Computed values

Compound	Space group	Theory	Remark	Energy of formation [eV/atom]
trigonal Ta₄W₅	P3̄m1, trigonal	HSE06 hybrid DFT	-	-0.11
triclinic ordered Mg₀.₅Zn₀.₅SnP₁.₅Sb₀.₅	P1, triclinic	HSE06 hybrid DFT	-	-0.25
rhombohedral V₂SbS	R3m, rhombohedral	r2SCAN meta-GGA	-	-0.35
rhombohedral ordered In₀.₇₅Al₀.₂₅N	R3m, rhombohedral	PET-MAD-S 1.6 (machine-learned potential)	-	-0.40
Al2S2ClBr	Cm	rVV10	-	-1.36
orthorhombic LaPtPdAu	Pmmm, orthorhombic	PET-OMAD-S (machine-learned potential)	-	-0.65
monoclinic ordered LaAl₀.₅In₀.₅O₃	P2₁/c, monoclinic	MACE-MPA-0+D3(BJ) (machine-learned potential)	-	-3.14
tetragonal TiRuRhAl	P4mm, tetragonal	TPSS	-	-0.91
trigonal TiSi₄TaC₆	P3m1, trigonal	r²SCAN+SOC	-	-0.19
orthorhombic Mo₃AlGa₂Sb₃	Fmm2, orthorhombic	r2SCAN meta-GGA	-	-0.07
MgLuAu2Zn2	P-3m1	HSE06 hybrid DFT	doubtful: it includes the strain energy of another functional's geometry	-0.55
trigonal Zr₃VP₄	P3m1, trigonal	RPA@r²SCAN	doubtful: it includes the strain energy of another functional's geometry	-1.27
orthorhombic ordered Zr₀.₅Ti₁.₅N	Amm2, orthorhombic	DFT (PBEsol)	-	-1.41
tetragonal ordered AlP₀.₂₅As₀.₅Sb₀.₂₅	P4̄m2, tetragonal	PET-OMAD-S (machine-learned potential)	-	-0.36
orthorhombic ordered SnSe₀.₅Te₀.₅	Pmmn, orthorhombic	SCAN	doubtful: it includes the strain energy of another functional's geometry	-0.22
orthorhombic BaCaCuAg	Amm2, orthorhombic	PET-OMAD-S (machine-learned potential)	-	-0.09
rhombohedral Al₄BP₅	R3m, rhombohedral	r2SCAN meta-GGA	-	-0.52
rhombohedral Zr₃SeS₂	R32, rhombohedral	WC	-	-1.72
monoclinic Pb₂SnF₈	C2/m, monoclinic	DFT (PBEsol)	-	-2.43
monoclinic Y₄AsP₂Se	P2/m, monoclinic	HSE06 hybrid DFT	-	-1.96
SrPbHf2O6	Imm2	HSE06 hybrid DFT	-	-3.01
chalcopyrite zinc germanium nitride	-	HSE06 hybrid DFT	-	-0.25
monoclinic ordered BeZnSe₁.₅S₀.₅	Cm, monoclinic	HSE06 hybrid DFT	doubtful: it includes the strain energy of another functional's geometry	-0.91
In5Al2As4Bi3	R3m	vdW-DF2	doubtful: it includes the strain energy of another functional's geometry	-0.09